Calculated properties

Formula, Symmetry, Case, Theory, Remark, Result
orthorhombic Ta-W compound TaW3, Cmmm, -, DFT (PBEsol), -, lowest q = 0 optical phonon frequency ν_opt (minus sign if imaginary) 96.08 cm⁻¹
orthorhombic sodium bismuth oxide Na3BiO4, Cmmm, -2.4% biaxial strain in the (001) plane, DFT (PBEsol), -, lowest q = 0 optical phonon frequency ν_opt (minus sign if imaginary) 82.91 cm⁻¹
open-framework elemental silicon (Si24), Cmcm, -, GFN1-xTB (tight binding), -, lowest q = 0 optical phonon frequency ν_opt (minus sign if imaginary) 46.56 cm⁻¹
TaWMoN3, R3, +0.75% biaxial strain in the (0001) plane, PET-MAD-S 1.6 (machine-learned potential), -, lowest q = 0 optical phonon frequency ν_opt (minus sign if imaginary) 153.1 cm⁻¹
orthorhombic ordered Zn0.5Hg0.5Se0.5Te0.5, Pmm2, -, PET-OMAD-S (machine-learned potential), -, lowest q = 0 optical phonon frequency ν_opt (minus sign if imaginary) 29.65 cm⁻¹
wurtzite SiGe, P63mc, -0.8% biaxial strain in the (0001) plane, PET-OMat-S (machine-learned potential), -, lowest q = 0 optical phonon frequency ν_opt (minus sign if imaginary) 72.90 cm⁻¹
2H-tantalum disulphide, P63/mmc, -, PBE+D3(BJ), -, lowest q = 0 optical phonon frequency ν_opt (minus sign if imaginary) 20.37 cm⁻¹
monoclinic Li-Ag compound LiAg2, P2/m, +0.5% uniaxial strain along [010], SevenNet-l3i5 (machine-learned potential), -, lowest q = 0 optical phonon frequency ν_opt (minus sign if imaginary) 49.96 cm⁻¹
L21 NbRu2Al, -, -, MACE-MPA-0 (machine-learned potential), -, lowest q = 0 optical phonon frequency ν_opt (minus sign if imaginary) 204.0 cm⁻¹
rhombohedral Al3 As4 Ga4 P3, R3m, -, PET-MAD-S 1.6 (machine-learned potential), -, lowest q = 0 optical phonon frequency ν_opt (minus sign if imaginary) 38.14 cm⁻¹
tetragonal copper gallium silicide CuGaSi, P4/nmm, -, DFT-LDA, -, lowest q = 0 optical phonon frequency ν_opt (minus sign if imaginary) -35.88 cm⁻¹
rhombohedral ordered Cd0.6Hg0.4Te, R3m, -, Stillinger-Weber (force field), -, lowest q = 0 optical phonon frequency ν_opt (minus sign if imaginary) 24.79 cm⁻¹
monoclinic InTe (indium(II) telluride), C2/m, -, revPBE+D3(BJ), doubtful: it relaxed to a cell whose proportions differ from the given one's by over 8%, lowest q = 0 optical phonon frequency ν_opt (minus sign if imaginary) 33.49 cm⁻¹
rhombohedral ordered CdS0.5Se0.5, R-3m, -, DFT (PBEsol), -, lowest q = 0 optical phonon frequency ν_opt (minus sign if imaginary) -54.42 cm⁻¹
rhombohedral ordered Hg0.5Zn0.5S0.5Se0.5, R3m, at 1 GPa, SevenNet-l3i5+D3(BJ) (machine-learned potential), -, lowest q = 0 optical phonon frequency ν_opt (minus sign if imaginary) 30.80 cm⁻¹
trigonal ordered Cd0.75Mg0.25Se0.75Te0.25, P3m1, -, r2SCAN meta-GGA, -, lowest q = 0 optical phonon frequency ν_opt (minus sign if imaginary) 26.96 cm⁻¹
cinnabar mercury(II) telluride, -, -, PET-OMat-S+D3(BJ) (machine-learned potential), -, lowest q = 0 optical phonon frequency ν_opt (minus sign if imaginary) 27.28 cm⁻¹
bromellite (beryllium monoxide), -, +2.4% biaxial strain in the (10-10) plane, PBE+D3, -, lowest q = 0 optical phonon frequency ν_opt (minus sign if imaginary) 318.6 cm⁻¹
orthorhombic Ba1 H2 Te2 Ti1, Pmm2, +1.5% biaxial strain in the (100) plane, DFT (PBE), -, lowest q = 0 optical phonon frequency ν_opt (minus sign if imaginary) 60.81 cm⁻¹
tetragonal Pt-Au compound PtAu, P4/mmm, -1% biaxial strain in the (110) plane, EAM (force field), -, lowest q = 0 optical phonon frequency ν_opt (minus sign if imaginary) 102.1 cm⁻¹
rhombohedral InF3 (indium trifluoride), R-3c, -, r2SCAN meta-GGA, -, lowest q = 0 optical phonon frequency ν_opt (minus sign if imaginary) 118.4 cm⁻¹
hexagonal cesium lithium oxide CsLiO, P63/mmc, -, MACE-MPA-0 (machine-learned potential), -, lowest q = 0 optical phonon frequency ν_opt (minus sign if imaginary) 32.86 cm⁻¹
monoclinic titanium zirconium nitride Ti2ZrN3, P2/m, -, PET-MAD-S 1.6 (machine-learned potential), -, lowest q = 0 optical phonon frequency ν_opt (minus sign if imaginary) 152.4 cm⁻¹
trigonal lithium silver sulfide Li2Ag4S3, P-3m1, -, DFT-LDA, -, lowest q = 0 optical phonon frequency ν_opt (minus sign if imaginary) -81.11 cm⁻¹
trigonal As1 Br1 Fe1 Ni1, P3m1, -, MACE-MPA-0 (machine-learned potential), -, lowest q = 0 optical phonon frequency ν_opt (minus sign if imaginary) 63.91 cm⁻¹
orthorhombic ordered Sc0.5Al0.5N, Pna21, -2.25% biaxial strain in the (100) plane, DFT (PBEsol), -, "lowest q = 0 optical phonon frequency ν_opt (minus sign if imaginary) 123.7 cm⁻¹; relative permittivity ε_r (electronic contribution, averaged over directions) 6.035; zero-frequency electronic refractive index (directional average) 2.457"
rhombohedral yttrium scandium bismuth oxide Y2ScBiO6, R3, -, SevenNet-0 (machine-learned potential), -, lowest q = 0 optical phonon frequency ν_opt (minus sign if imaginary) 98.33 cm⁻¹
rhombohedral As2S3 (arsenious sulfide), R-3m, -, r2SCAN+rVV10, -, lowest q = 0 optical phonon frequency ν_opt (minus sign if imaginary) -35.86 cm⁻¹
tetragonal lithium indium nitride Li3InN2, I41/amd, -, DFT (PBEsol), -, lowest q = 0 optical phonon frequency ν_opt (minus sign if imaginary) -205.2 cm⁻¹
FePt3Ni2, Pmmm, -, PET-OMat-S (machine-learned potential), -, lowest q = 0 optical phonon frequency ν_opt (minus sign if imaginary) 38.06 cm⁻¹
L12 Ni3Ge, Pm-3m, on the lattice of Ni3Mn, DFT (PBEsol), -, lowest q = 0 optical phonon frequency ν_opt (minus sign if imaginary) 179.7 cm⁻¹
hexagonal Bi1 Na6 Sb1, P-6m2, -, PBE+D3(BJ), -, lowest q = 0 optical phonon frequency ν_opt (minus sign if imaginary) 44.05 cm⁻¹